Calculated properties

PBE run on zirconium silver zinc carbide (ZrAgZnC2) [I-4m2] finished: enthalpy of formation = 0.5 eV atom⁻¹
PBE run on Tm-Mn-Cu compound TmMnCu12 [Fm-3c] finished: cell volume per atom = 14 Å3/atom
PBEsol run on magnesium zinc telluride (MgZnTe2) [P3m1], under biaxial strain of +4.5% in the (11-20) plane finished: minimum optical phonon frequency ω_min at the Γ point (imaginary modes negative) = 43.04 cm⁻¹
HSE06 run on potassium manganese oxide (K6MnO4) [P63mc], ferromagnetic configuration finished: largest local magnetic moment (spin contribution) = 3.891 Bohr magnetons
PBEsol run on Mn-Pt-Ni compound MnPtNi6 [P4/mmm] finished: cell volume per atom = 11 Å3/atom
LDA run on hafnium tantalum germanide (HfTaGe2) [P4/mmm] finished: second-order elastic constant C13 = 40.27 GPa, second-order elastic constant C33 = 384.4 GPa, second-order elastic constant C44 = 32.14 GPa, Hill-averaged Poisson ratio = 0.311, polycrystalline P-wave velocity = 4.569 km s⁻¹, transverse acoustic velocity vT in polycrystalline form = 2.394 km s⁻¹
PET-OMat-S (machine-learned potential) run on L10 AlMn finished: bulk modulus K = 139 GPa
vdW-DF-C09 run on Li-Sn compound Li2Sn [Fm-3m] finished: near-Fermi-level density of states (DOS, window half-width ≈ 0.2 eV) = 0.647 states/eV per atom, average Fermi velocity = 6.549 10⁵ m/s, polarization-averaged intraband plasma energy = 5.730 eV, ρ0λ averaged over transport directions = 10.41 10⁻¹⁶ Ω m²